## Cu₂MgSi₂Sr in P3̄m1
HSE06 results
density of states within about 0.4 eV of the Fermi energy: 0.340 states/eV per atom

## As₂BaMn₂O in P4/mmm, neutral hydrogen at an interstitial site, 24-atom cell
PBEsol+DMFT results
maximum long-time d-shell magnetic moment in the paramagnetic phase: 3.705 μB
largest instantaneous d-electron local moment: 3.860 μB

## Br₁₇Ca₃Ge₃Na₆Se in P1
r2SCAN+D3(BJ)-ATM results
highest spin magnetic moment among all atomic sites: 0.235 μB

## PdSi3P4 in I-42m, neutral P vacancy, 32-atom cell
PBEsol results
remark: doubtful
net spin magnetic moment per cell: 0.127 μB
highest spin magnetic moment among all atomic sites: 0.026 μB

## RhTi₂ in I4/mmm, lithium replacing rhodium, 1 in 9
r2SCAN+SOC results
energy of substitution: 2.40 eV

## Cu₅U in F4̄3m, neutral vacant uranium site, 24-atom cell
r2SCAN results
density of states within about 0.4 eV of the Fermi energy: 0.622 states/eV per atom
spin polarization near EF: 30.20 %
highest spin magnetic moment among all atomic sites: 2.108 μB

## Ag₄CaPd₄Sr₃ in Pmm2
r2SCAN results
density of states within about 0.4 eV of the Fermi energy: 0.328 states/eV per atom
GH: 27.62 GPa
Young's modulus E in the Hill approximation: 73.59 GPa
ΔE_mix vs. Imma CaPdAg and Imma SrPdAg: 1.599 meV/atom
Poisson's ratio from the Hill-averaged bulk and shear moduli: 0.332
polycrystalline longitudinal sound velocity: 3.825 km s⁻¹

## Pt2Cu2Al in R-3m, neutral Cu-on-Al antisite, 35-atom cell, from the pure elements
r2SCAN+rVV10+SOC results
remark: doubtful: it includes the strain energy of another functional's geometry
defect formation enthalpy ΔHf: 0.01 eV

## aluminum (Al) in I4/mmm
r2SCAN-L results
density of states within about 0.4 eV of the Fermi energy: 0.368 states/eV per atom

## Mo₂TaW in P4/mmm
EAM (force field) results
cell volume per atom: 16.3 Å³/atom

## SnZr₂ in P6₃/mmc, hafnium replacing zirconium (11-fold site), 1 in 24
LDA results
remark: doubtful: it includes the strain energy of another functional's geometry
energy of substitution: 0.29 eV

## indium(III) antimonide (InSb) in P3m1, gold replacing indium, 1 in 18
r2SCAN results
theoretical energy separation between the highest filled and lowest empty states: 0.000 eV

## Al₄Ga₄Se₅Te₃ in P3m1, phosphorus replacing tellurium (site 1 of 3), 1 in 9
r2SCAN+rVV10 results
remark: doubtful: the moment doesn't fit the electron count, so bands are partly filled on this k-mesh
net spin magnetic moment per cell: 0.772 μB
highest spin magnetic moment among all atomic sites: 0.164 μB

## InNbTi₂ (110) in Fm3̄m, 11.6 Å film
vdW-DF-cx results
remark: doubtful: it includes the strain energy of another functional's geometry
surface energy: 2.10 J/m2

## HfIn₂Pd₄Zr (112̄0) in P6̄m2, 6.7 Å film
HSE06 results
remark: doubtful: it includes the strain energy of another functional's geometry
surface energy: 1.54 J/m2

## pyroxene-type BiGaO₃
PET-OMat-S+D3(BJ) (machine-learned potential) results
cell volume per atom: 14.1 Å³/atom